Calculated properties

NiZr2S4 (P-3m1) was studied in r²SCAN+rVV10, where its ρ_calc equals 4.60 g/cc, its energy relative to competing phases equals 8 meV/atom, its cohesive energy per atom equals 5.74 eV/atom and its total density of states (TDOS) at E_F equals 0.02 per eV per atom.
Within r²SCAN+rVV10, monoclinic K₂Co(CO₃)₂ (P2₁, monoclinic) is found to have a ρ_calc of 3.19 g/cc, an energy relative to competing phases of 32 meV/atom and a cohesive energy per atom of 5.26 eV/atom.
Within r²SCAN, tetragonal Sr₂NiH₆ (I4/mmm, tetragonal) is found to have a ρ_calc of 4.10 g/cc, an energy relative to competing phases of 11 meV/atom, a cohesive energy per atom of 2.99 eV/atom and a total density of states (TDOS) at E_F of 0.09 per eV per atom.
hexagonal BaMnSiO₄ (P6₃, hexagonal) was studied in GGA-PBE, where its ρ_calc equals 4.27 g/cc, its energy relative to competing phases equals 41 meV/atom and its cohesive energy per atom equals 5.76 eV/atom.
Within r²SCAN+U, trigonal NaMnFeO₃ (P3m1, trigonal) is found to have a ρ_calc of 4.62 g/cc.
TmOs3B2 (P6/mmm) was studied in GGA-PBE, where its ρ_calc equals 15.78 g/cc and its total density of states (TDOS) at E_F equals 0.47 per eV per atom.
ScCo4P2 (P42/mnm) was studied in r²SCAN, where its ρ_calc equals 6.84 g/cc, its energy relative to competing phases equals 48 meV/atom, its cohesive energy per atom equals 4.95 eV/atom and its total density of states (TDOS) at E_F equals 0.43 per eV per atom.
Within r²SCAN+U+rVV10, monoclinic MnTi₂Cl₆ (C2/m, monoclinic) is found to have a ρ_calc of 2.92 g/cc and an energy relative to competing phases of 1 meV/atom.